formula; symmetry; case; theory; remark; calculated bandgap [eV]
Lu4Co2NiZn; R-3m; same cell size and shape as Sc4Co2NiZn; r2SCAN meta-GGA; -; 0.00
CoIrAl2; I4/mmm; same cell size and shape as CoNiAl2; r2SCAN meta-GGA; -; 0.00
Pd4Ni; R-3m; without spin polarization; r2SCAN meta-GGA; -; 0.00
Au5Ga3; P4/mmm; -; r2SCAN+SOC; -; 0.00
Ba2PbZr3O9; C2; (100)-plane biaxial strain: +2.4%; r2SCAN meta-GGA; -; 3.80
Y2OS2; P4/nmm; -; HSE06+D3(BJ); -; 0.53
MgMnCoPt; P-42m; -; HSE06 hybrid DFT; -; 0.00
AlRuNi2C; P4/mmm; -; WC; -; 0.00
TaPd; P4/nmm; -; HSEsol; -; 0.00
BaCa2Al; Cmcm; -; HSE06 hybrid DFT; -; 0.00
BeZn2Se2Te; P3m1; -; HSE06 hybrid DFT; -; 1.69
AsSe2; R-3m; on the lattice of SbSe2; rVV10; doubtful: it relaxed to a cell whose proportions differ from the given one's by over 8%; 0.00